Computed values

SrSO4 (space group I4_1/amd) was studied in HSE, where its calculated smallest direct gap equals 7.577 eV.
Within r2SCAN+D3(BJ), HfSnS4 (space group P-3m1) (+1.5% biaxial strain in the (0001) plane) is found to have a calculated smallest direct gap of 2.108 eV.
Within GGA-PBEsol, Ag2Y2Se3S (space group Cm) is found to have a calculated smallest direct gap of 1.635 eV.
Within r2SCAN0, NbAu3Te4 (space group P-43m) is found to have a calculated smallest direct gap of 2.533 eV.
Bi2GeSb2Te7 (space group P-3m1) was studied in DFT-LDA, where its calculated smallest direct gap equals 0.322 eV.
SnZrHfS6 (space group R3) (at a pressure of 0.5 GPa) was studied in SG4, where its calculated smallest direct gap equals 0.986 eV.
B3N2P (space group I-4m2) (under biaxial strain of -0.75% in the (110) plane) was studied in mBJ, where its calculated smallest direct gap equals 2.563 eV.
ZnInAsTe (space group R3m) (on the lattice of ZnInAsSe) was studied in N12-SX, where its calculated smallest direct gap equals 1.386 eV.
Within HSE, Cs2SeI4 (space group I4/mmm) (+2.4% biaxial strain in the (001) plane, other dimensions held) is found to have a calculated smallest direct gap of 2.660 eV, an energy relative to the unstrained cell of 2.487 meV/atom and a mean in-plane stress, positive in tension of 0.293 GPa.
delafossite AlCuO2 (space group R-3m) (uniaxial [11-20] strain of -0.8%) was studied in AM05, where its calculated smallest direct gap equals 2.624 eV.
Within DD-r2SCANH, Ce2N2Se (space group P-3m1) (-3% biaxial strain in the (0001) plane, other dimensions held) is found to have a calculated smallest direct gap of 1.826 eV.
Zn4SnSSe4 (space group R3m) was studied in GW (G0W0@PBE), where its calculated smallest direct gap equals 1.405 eV.
Within GW (G0W0@HSE06), Sn2SrBaS4 (space group P2/m) is found to have a calculated smallest direct gap of 2.058 eV.
MoW3S4O4 (space group Pm) (uniaxial [100] strain of -1%) was studied in r2SCAN+rVV10, where its calculated smallest direct gap equals 1.170 eV.
Within HSE, ScRbTe2 (space group R-3m) (uniaxial [1-100] strain of +0.5%) is found to have a calculated smallest direct gap of 2.257 eV.
Within HSE, PbLaSbO6 (space group P312) is found to have a calculated smallest direct gap of 3.807 eV.